Computed values

Formula; Symmetry; Case; Method; Result
Y₂Sc₂AlN₅; R3m, #160; +1% axial strain in the [11̄00] direction; PET-OMAD-S+D3(BJ) (machine-learned potential); "energy relative to the unstrained cell 1.089 meV/atom; uniaxial stress, positive in tension 3.028 GPa"
AgSnSb; F4̄3m, #216; +1.5% axial strain in the [001] direction; PET-OMat-S+D3(BJ) (machine-learned potential); "energy relative to the unstrained cell 0.836 meV/atom; uniaxial stress, positive in tension 0.659 GPa"
GaAl₃N₄; P4̄m2, #115; -2.4% biaxial strain parallel to (001); GGA-PBEsol; "energy relative to the unstrained cell 11.07 meV/atom; mean in-plane stress, positive in tension -7.076 GPa"
Sr₂MgSb₂; Cmc2₁, #36; -2.4% axial strain in the [001] direction; PET-MAD-S 1.6 (machine-learned potential); "energy relative to the unstrained cell 1.600 meV/atom; uniaxial stress, positive in tension -0.608 GPa"